Calculated properties

Mo4S5Se2Te (P3m1, No. 156); GFN1-xTB (tight binding) (remark: doubtful: it relaxed to a cell whose proportions differ from the given one's by over 8%); mh* (harmonic average over directions) 1.017 m0
Ga2B4As3Sb3 (P3m1, No. 156); DFT-r2SCAN; mh* (harmonic average over directions) 0.186 m0; Voigt–Reuss–Hill shear modulus 71.79 GPa; aggregate Young's modulus Y (VRH) 171.7 GPa; elastic stiffness coefficient c11 195.6 GPa; elastic stiffness coefficient c12 43.36 GPa
CO2-III; mBJ; mh* (harmonic average over directions) 4.956 m0
Pd3Ta2S8 (P-3m1, No. 164); r²SCAN+D3(BJ) (remark: doubtful); mh* (harmonic average over directions) 1.756 m0
MgPb3TeS2Se (P1), at 0.5 GPa; DFT-PBEsol; mh* (harmonic average over directions) 0.222 m0
CaK2Se2 (P-3m1), +1.6% biaxial strain in the (10-10) plane, other dimensions held; DFT-r2SCAN (remark: doubtful); mh* (harmonic average over directions) 2.482 m0
TiSiO4 (Cmmm); DFT (LDA); mh* (harmonic average over directions) 1.750 m0; Voigt–Reuss–Hill shear modulus 153.9 GPa; aggregate Young's modulus Y (VRH) 389.4 GPa; polycrystalline Poisson's ratio ν (Hill average) 0.265; longitudinal wave speed cL in a polycrystal 10.54 km/s
ScHfNO2 (I212121, No. 24); DFT-r2SCAN; mh* (harmonic average over directions) 0.951 m0
C6HF5O (Cc, No. 9), -2% uniaxial strain along [100]; DFT (LDA) (remark: doubtful); mh* (harmonic average over directions) 6.045 m0
CdZrO3 (R-3, No. 148); rMS-RPBEl (remark: doubtful); mh* (harmonic average over directions) 1.722 m0
SnZnSi2O6 (R3, No. 146); DFT (LDA); mh* (harmonic average over directions) 0.959 m0
Tl3SeO4F (I4/mcm, No. 140), +1.2% uniaxial strain along [001]; DFT-r2SCAN; mh* (harmonic average over directions) 0.868 m0; E_strained − E_unstrained 0.178 meV/atom; tension-positive uniaxial stress 0.344 GPa